Crystal  Space group  System  Functional  Surface formation energy [J/m2]
Au2TiAl  Fm-3m, No. 225  (211) facet  PBEsol  1.45
Mo2RhB2  Pnnm, No. 58  (221) facet  r2SCAN  2.69
In2SbSe  P4/mmm  (210) surface  PBEsol  0.41
Ti3MoRe2  Cmmm, No. 65  (021) facet  r2SCAN  2.58